When olivine-type ZnLu2S4 is calculated with r²SCAN shifted to the HSE06 gap, the refractive index n along [100] at λ = 589 nm is 2.45, the b-axis refractive index at 589 nm is 2.46 and the refractive index for 589 nm light polarised parallel to the c-axis is 2.45.
When Tb2ZrS5 (Pnma) is calculated with r²SCAN shifted to the HSE06 gap, the refractive index n along [100] at λ = 589 nm is 3.03, the b-axis refractive index at 589 nm is 3.14 and the refractive index for 589 nm light polarised parallel to the c-axis is 3.02.
We ran r²SCAN shifted to the HSE06 gap on YHoNa2S4 (P2/m) and found that its refractive index along c* at a wavelength of 589 nm is 2.22, its b-axis refractive index at 589 nm is 2.35 and its refractive index n along [100] at λ = 589 nm is 2.35.
We ran r²SCAN+rVV10 shifted to the HSE06 gap on C2H6MnO6P2 (P-1) and found that its refractive index n at 37° from [010] (λ = 589 nm) is 1.62, its principal index of refraction at λ = 589 nm with vibration direction 18° from c is 1.63 and its RI at 589 nm (vibration direction 36° from a) is 1.67.
When V3TiO8 (Cc) is calculated with r²SCAN+U shifted to the HSE06 gap, the b-axis refractive index at 589 nm is 2.53, the index of refraction at 589 nm almost perpendicular to the ab-plane is 2.59 and the RI at 589 nm (vibration direction 7° from a) is 2.70.
We ran r²SCAN+rVV10 shifted to the HSE06 gap on TaCsS3 (P63mc) and found that its RI at 589 nm (polarization ⊥ c) is 2.45 and its refractive index for 589 nm light polarised parallel to the c-axis is 3.22.
When CsVO5P (P212121) is calculated with r²SCAN+U shifted to the HSE06 gap, the refractive index n along [100] at λ = 589 nm is 1.71, the b-axis refractive index at 589 nm is 1.64 and the refractive index for 589 nm light polarised parallel to the c-axis is 1.66.
We ran r²SCAN shifted to the HSE06 gap on ErKO2 (R-3m) and found that its RI at 589 nm (polarization ⊥ c) is 1.85 and its refractive index for 589 nm light polarised parallel to the c-axis is 1.78.